Computed values

crystal, space group, functional, mean electronic relative permittivity, long-wavelength refractive index (mean over directions)
ordered Sc0.4In0.2Al0.2Ga0.2N, Cm, PBEsol, 8.474, 2.911